Calculated properties

LDA predicts that Sn2CuIn intermetallic (P4/mmm) has a ΔEf of 0.22 eV per atom. r²SCAN+rVV10 gives SnMoS2Te2 (P-6m2) a ΔEf of -0.30 eV per atom. MACE-MPA-0 (machine-learned potential) predicts that Pb2Sb2O7 (Imma) has a ΔEf of -1.53 eV per atom. HSE06 predicts that Ta2Ru intermetallic (P4/mmm) (remark: doubtful: it includes the strain energy of another functional's geometry) has a ΔEf of -0.41 eV per atom. LDA gives hafnium indium nitride (Hf2InN2) (P2/m) a ΔEf of -1.54 eV per atom. PBEsol predicts that SrCaLa2Pd4As4 (C2/m) has a ΔEf of -1.13 eV per atom. PBEsol gives ZrWSe2Te2 (P-6m2) (remark: doubtful: it includes the strain energy of another functional's geometry) a ΔEf of -0.58 eV per atom. PET-OMat-S (machine-learned potential) predicts that strontium cadmium silicide (SrCdSi) (P63/mmc) has a ΔEf of -0.35 eV per atom. SevenNet-0 (machine-learned potential) predicts that Ag2HgGeS3Te (Cm) has a ΔEf of -0.19 eV per atom. r²SCAN+rVV10 predicts that manganese silicide (MnSi2) (P6222) has a ΔEf of -0.19 eV per atom. r²SCAN+rVV10 gives iron cobalt germanide (Fe3Co4Ge) (P4/mmm) a ΔEf of -0.23 eV per atom. HSE06 gives AgInSb (P4/nmm) (remark: doubtful: it includes the strain energy of another functional's geometry) a ΔEf of 0.06 eV per atom.